r2SCAN+rVV10 run on ThSe2(100) with a zinc-blende BN(110) overlayer finished: work of separation = 0.24 J/m², shortest distance across = 2.72 Å, interface dipole = 0.37 eV
r2SCAN+rVV10 run on KH(110) with a TiS3(001) overlayer finished: work of separation = 0.30 J/m², shortest distance across = 3.15 Å, interface dipole = 1.34 eV
r2SCAN+rVV10 run on BaZnF4(010) with a Ti5Si3(10-10) overlayer (remark: this method failed a lab check: work of separation) finished: work of separation = 1.31 J/m²
r2SCAN+rVV10 with HSE06 band edges run on WSeTe on MoTe2 (remark: this method failed a lab check: barrier for holes) finished: hole barrier from the lower sheet into the upper = -0.371 eV
r2SCAN+rVV10 run on ZnSnP2(101) with an In(101) overlayer (remark: this method failed a lab check: work of separation) finished: work of separation = 1.02 J/m²
HSE06+SOC run on AlGaAs (68.75% Al)/Al0.875Ga0.125As0.6875Sb0.3125 heterostructure grown on GaAs(110) finished: electron barrier from the first layer into the second = -0.308 eV, hole barrier from the first layer into the second = -0.505 eV, calculated first layer's gap = 1.950 eV, calculated second layer's gap = 1.137 eV
r2SCAN with HSE06 band edges run on Bi on α-Ga2O3(0001) (remark: this method failed its lab check) finished: electron barrier = 2.66 eV, hole barrier = 1.96 eV
DFT-r2SCAN run on SbSr on HfO2 (remark: a learned potential made the glass) finished: work function of the parted electrode = 2.742 eV, unrelaxed work of separation = 1.978 J/m²
r2SCAN with HSE06 band edges run on Zr3Nb on amorphous HfSiO4 (remark: a learned potential made the glass; doubtful) finished: hole barrier = 4.882 eV
r2SCAN+rVV10 run on polar orthorhombic ZrO2(210) with a Ni2Ge(001) overlayer finished: shortest distance across = 1.93 Å, interface dipole = 0.93 eV
r2SCAN with HSE06 band edges run on YAu/ZnO(0001) (remark: this method failed its lab check) finished: electron barrier = -0.99 eV, hole barrier = 3.49 eV
DFT-r2SCAN run on Cd/6H-SiC(0001) finished: interface energy = 1.65 J/m²